First-principles data

Calculations on Au_Rh[0] in AuPd₂RhMg₄ (R3̄m, No. 166) (32-atom cell) with DFT-PBEsol yield a DOS within ~0.4 eV of EF of 0.364 states/eV per atom.
Calculations on the (100) surface of Pd₆MnV₂ (C2/m, No. 12) (8.1 Å film) with DFT-r2SCAN yield an E_vac − EF of 4.02 eV.
Calculations on SrGe₂Sb₂ (C2/m, No. 12) with SevenNet-0 (machine-learned potential) yield a bulk modulus B of 27 GPa.
Calculations on the (112̄0) surface of AlWV (P3m1, No. 156) (10.8 Å film) with DFT-r2SCAN yield a DOS within ~0.2 eV of EF of 0.759 states/eV per atom.
With PET-OMat-S (machine-learned potential), we obtain for a neutral Rh vacancy in a sheet of BiRhBr6 (32-atom cell, from the pure elements) a defect formation energy of 3.16 eV.
Calculations on the (112̄0) surface of Al₂CuPtTi₂ (P6̄m2, No. 187) (4.3 Å film) with DFT-r2SCAN yield a DOS within ~0.2 eV of EF of 1.315 states/eV per atom.
Calculations on the (101) surface of Ti5Rh4Pt (P4/mmm) (8.6 Å film) with r2SCAN+SOC (remark: doubtful: it includes the strain energy of another functional's geometry) yield a surface formation energy of 2.29 J/m^2.
Calculations on an isolated sheet of Nb₂PdS₆ (C2/m, No. 12) (2 layers) with DFT-r2SCAN yield a DOS within ~0.2 eV of EF of 0.141 states/eV per atom.